Computed values

Compound, Symmetry, Method, Remark, Mixing enthalpy with respect to Imm2 MgZn₄Se₄Te and Imm2 MgZn₄Se₄S [meV atom⁻¹]
Mg2Zn8Se8TeS, C2, r2SCAN0, doubtful: it includes the strain energy of another functional's geometry, 0.818